Computed values

At the r2SCAN meta-GGA level, an O atom (bonded to 2 In and 1 Zn; 3.54 Å from the defect) at interstitial H (charge -1; as a hydroxyl; nearest metals Ga at 2.4 Å, Zn at 2.4 Å, Ga at 2.6 Å, In at 2.8 Å and Zn at 2.9 Å) in amorphous In-Ga-Zn oxide (In:Ga:Zn = 2:2:1) (remark: not checked against measurements; a learned potential made the glass; it may ionize in a larger cell; metals trap two of the electrons, and in HSE06 such forms are almost never as stable as charge +1; without the cell's charged background, about 0.2 eV higher per unit of positive charge; with the core hole its sign may differ) shows an initial-state ΔBE(O 1s) vs. the O mean in the defect-free film of -0.08 eV and an initial-state chemical shift of the O 1s XPS binding energy from the same atom's defect-free value of 0.26 eV.